First-principles data

compound	symmetry	case	functional	result
B2 RhGa	Pm$\bar{3}$m	-	MS2	density of states within about 0.2 eV of the Fermi level 0.358 states/eV per atom; mean Fermi velocity 4.985 10⁵ m/s
hexagonal Mg$_{4}$Pt$_{2}$SnGe	P$\bar{6}$m2	-	PBEsol	density of states within about 0.2 eV of the Fermi level 0.212 states/eV per atom; shear modulus (Hill average) 45.21 GPa; Young's modulus (Hill average) 117.0 GPa; elastic constant C11 183.1 GPa; elastic constant C12 110.8 GPa; elastic constant C13 28.55 GPa
cubic Ta$_{3}$Ru	Fm$\bar{3}$m	with the lattice vectors of Ta$_{3}$Nb	r2SCAN	density of states within about 0.2 eV of the Fermi level 0.692 states/eV per atom; mean Fermi velocity 4.585 10⁵ m/s; Drude plasma energy (mean over directions) 5.287 eV; resistivity times mean free path, ρλ (mean over directions) 11.10 10⁻¹⁶ Ω m²
rhombohedral NbBSe	R$\bar{3}$m	-	optB86b-vdW	density of states within about 0.2 eV of the Fermi level 0.242 states/eV per atom
tetragonal LaRuAsO	P4/nmm	-	OFR2	density of states within about 0.2 eV of the Fermi level 0.258 states/eV per atom
L12 Ni$_{3}$Sn	-	-	vdW-DF3-opt1	density of states within about 0.2 eV of the Fermi level 0.688 states/eV per atom; mean Fermi velocity 1.495 10⁵ m/s
TaPdTe3S	Cm	on the lattice of PtPdTe3S	rev-vdW-DF2	density of states within about 0.2 eV of the Fermi level 0.648 states/eV per atom
cubic Sc$_{4}$Sb$_{3}$Se	Pm$\bar{3}$m	-	HSE06	density of states within about 0.2 eV of the Fermi level 0.237 states/eV per atom
GeSn5C2	Pmm2	-	HSE06	density of states within about 0.2 eV of the Fermi level 0.202 states/eV per atom
trigonal AgGaSe$_{2}$	P3m1	-	PBEsol	density of states within about 0.2 eV of the Fermi level 0.229 states/eV per atom; mean Fermi velocity 2.224 10⁵ m/s
MoNb$_3$CN$_2$	Immm	-	optB86b-vdW	density of states within about 0.2 eV of the Fermi level 0.403 states/eV per atom
NbTiFe	Imma	-	revTPSS	density of states within about 0.2 eV of the Fermi level 0.915 states/eV per atom; spin polarisation near the Fermi level 26.72 %; largest spin moment on one atom 1.384 μB